Simulation summary

compound, symmetry, theory, result
ThNb₂Si₂C, P4/mmm, anisotropic Eliashberg theory in PBEsol, superconducting temperature by anisotropic Eliashberg theory 1.1 K
Co3RhP8, P1, r2SCAN, static permittivity 29.5
PbY₂O₂, I4/mmm, r2SCAN, "lowest plasma frequency of any direction 0.55 eV; highest plasma frequency of any direction 6.04 eV; root-mean-square Fermi velocity 9.30 10⁵ m/s; resistivity times mean free path 21.8 10⁻¹⁶ Ω m²; resistivity times mean free path, along the best axis 14.7 10⁻¹⁶ Ω m²; resistivity times mean free path, along the worst axis 642.7 10⁻¹⁶ Ω m²"
TlFeVS4, I222, PBEsol, largest atomic moment 1.61 μB; magnetisation 0.00 T; lead of parallel spins over the best other order -15 meV per magnetic atom
Rb₃TaO₄, P1̄, r2SCAN, electronic permittivity 2.62
YRh₂B₂C, I4/mmm, r2SCAN, net moment 0.00 μB/atom
Cu₄SeS, C222₁, r2SCAN, density 6.53 g/cm³; energy above competing phases 47 meV/atom; cohesive energy 3.65 eV/atom
YbMgS₂, R3̄m, r2SCAN, net moment 0.00 μB/atom